1. WCo₇ [P6̄m2], Niᵢ: r2SCAN meta-GGA (remark: with one Co atom pushed out of its site) lattice volume expansion due to a single nickel interstitial 23.9 Å^3